DFT results

DFT-HSE06 predicts that osmium replacing gallium (Os_Ga) in hexagonal GaN (in its lowest form at each charge) (remark: not checked against measurements) has a (+1/0) charge transition level above the VBM at -1.5% hydrostatic volume change of 2.883 eV, a (+1/0) charge transition level above the VBM at +1.5% hydrostatic volume change of 2.876 eV, an ε(+1/0) − E_VBM at -2% biaxial (001) strain of 2.850 eV, an ε(+1/0) − E_VBM at +2% biaxial (001) strain of 2.728 eV, an ε(+1/0) − E_VBM for the lowest-energy orientation under [100] uniaxial stress at -1% strain of 2.804 eV and an ε(+1/0) − E_VBM for the lowest-energy orientation under [100] uniaxial stress at +1% strain of 2.819 eV.
r²SCAN molecular dynamics predicts that the recoil ejection of N from the surface of initially bare Mo(110), then modified (added N: 7.2 per nm²) (kick along the outward normal to the N atom, which has 3 N-Mo bonds to the surface and is outermost, 0.84 nm² cell at 0 K, one trajectory after a recoil of 6.784 eV) has a force on N at 5.86 fs (positive back toward the surface) of 6.09 eV/Å, a force on N at 13.96 fs (positive back toward the surface) of 3.59 eV/Å, a force on N at 27.21 fs (positive back toward the surface) of 1.15 eV/Å, a force on N at 44.06 fs (positive back toward the surface) of 0.44 eV/Å and a force on N at 69.32 fs (positive back toward the surface) of 0.12 eV/Å.
DFT-r2SCAN gives Mg diffusion along the Σ9 (221)[1-10] symmetric tilt grain boundary in fcc Rh (remark: this method missed its lab check) a segregation energy, E_seg, with respect to the most stable bulk site in Rh (negative for attraction) of -0.18 eV.
RPBE on r²SCAN geometries gives migration of the chromium interstitial in cubic Nb in Im-3m (remark: not checked against measurements; activation energies built on it missed their lab check) a migration barrier in all three dimensions of 0.12 eV.
DFT-HSE06 gives mercury replacing aluminum (Hg_Al) in α-Al2O3 (charge +2, spin 1/2, about C1 symmetry, nucleus: O with 3 Al at 1.89 to 2.02 Å and 1 Hg at 2.00 Å, 2.82 Å from the atom with the most spin) a ¹⁷O isotropic hyperfine coupling constant of -6.51 MHz, an anisotropic part b of the ¹⁷O hyperfine interaction (A∥ = a_iso + 2b) of -7.52 MHz, a ¹⁷O C_Q of -10.4 MHz, an asymmetry parameter of the electric-field-gradient (EFG) tensor of 0.31, a net unpaired spin inside the atomic Voronoi polyhedron of 0.037 electrons and a s-projected spin magnetization within the atom's PAW sphere of 0.001 electrons.
rev-vdW-DF2 gives the splitting of adsorbed Ir(acac)(CO)2 into Ir(CH3C(O)CC(CH3)O)(CO)2* and H* on Ir(111) with a preadsorbed NH density of 3.7 per nm² (1.61 nm² cell, acac: acetylacetonate) (remark: the layer has a lower arrangement that the search missed; the barrier may be far too high, as the path may not begin at the reactant's lowest pose; the search may have missed a lower arrangement of the layer) a C–H distance in the transition state, breaking bond of 1.47 Å, a magnitude of the TS imaginary frequency with the slab atoms held fixed of 698 cm^-1, a net Bader charge of the adsorbate at the transition state of -0.43 e and a ZPE(TS) − ZPE(reactant state) of -0.19 eV.
r²SCAN molecular dynamics predicts that the recoil ejection of TiF from the surface of TiN(100) with 3 F substituted for each N at 1.4 per nm², from the bare surface (kick along the outward normal to the group TiF as a whole, which has 4 Ti-N and 1 Ti-F bonds to the surface and whose Ti lies 1.79 Å below the highest atom, 0.71 nm² cell at 0 K, one trajectory after a recoil of 8.397 eV) has a peak restoring force on the TiF group of 3.67 eV/Å, an increase in TiF height at maximum force F_max of 1.21 Å, a polar ejection angle θ of TiF at the moment of escape of 29 deg, an in-plane COM kinetic energy of the outgoing TiF as it escapes the surface of 0.23 eV, a rotational and vibrational kinetic energy of TiF on leaving the surface of 0.01 eV and a substrate kinetic energy as TiF escapes from the surface of 0.50 eV.
PBEsol on rescaled r²SCAN geometries gives a free-standing 0.63 nm thick (11-20) film of Pd2Al3 in P-3m1 (3 atomic layers, 300 K, current along [0001]) (remark: not checked against measurements) a ballistic conductance per width G/W at -0.2 eV relative to the Fermi level of 6.25 G₀/nm, a ballistic conductance per width G/W at -0.1 eV relative to the Fermi level of 6.41 G₀/nm, a ballistic conductance per width G/W at +0.1 eV relative to the Fermi level of 5.75 G₀/nm and a ballistic conductance per width G/W at +0.2 eV relative to the Fermi level of 4.93 G₀/nm.
r²SCAN+rVV10 predicts that the etch step (*Ge)2(*GeH)SiH + H2O2(g) → (*Ge)(*GeH)SiH(OH) + *Ge(OH) (H2O2 breaking the Si-Ge back bond) on Si0.5Ge0.5(100)-(2×1), with one H on each dimer atom (at the Si that starts bonded to H at 1.49, Ge at 2.38, Ge at 2.39 and Ge at 2.45 Å, whose 2.39 Å bond breaks, 1.22 nm² cell) (remark: one random arrangement of the alloy) has a length of the new silicon–oxygen bond in the reaction product of 1.68 Å and a length of the new germanium–oxygen bond in the reaction product of 1.91 Å.
r²SCAN ΔSCF on HSE06 geometries predicts that an O atom (bonded to 2 Si at 1.64 Å with an angle of 137°; 3.6 Å from the defect's centre; 4.7 Å into the amorphous SiO2 from the other interface) at interstitial C (charge 0; 5.7 Å into the amorphous SiO2 from the interface) in a stack of SiO2 on (1-100) 4H-SiC (remark: atoms' shifts narrowly missed their lab check; one small model of the interface) has an O 1s XPS peak shift toward higher binding energy from the average position inside the amorphous SiO2 before the defect is introduced of 0.12 eV.
DFT-PBEsol gives randomly placed Al atoms on Pt sites in cubic PtAl2 in Fm-3m (5.8 per 100 lattice sites, or 17% of the Pt sites) a shortest Pt–Pt distance of 4.14 Å, a closest Pt···Al contact of 2.48 Å and a shortest Al–Al distance of 2.59 Å.
PBEsol on r²SCAN geometries gives rhodium replacing carbon (Rh_C) in hexagonal Ta2AlC in P6_3/mmc (remark: not checked against measurements; the whole cell distorts, so it may depend on the cell's size) a solution energy of Rh relative to bulk Rh and diamond of 5.82 eV.